DFT results

Formula, Symmetry, Case, Method, Result
magnesia, P4_2/mnm, +2% strain applied along the [001] axis, GGA-PBEsol, electron effective mass m* 0.35 m0
VNbO5, Pmn2_1, -, GGA-PBEsol, computed Eg 1.8 eV
TiHf2O6, Immm, at 2 GPa, GGA-PBE, "computed direct gap Eg,dir 1.706 eV"
Mo2WNbTa2, Cmm2, -, r2SCAN+SOC, D(E) averaged from about 0.2 eV below to about 0.2 eV above EF 0.687 states/eV per atom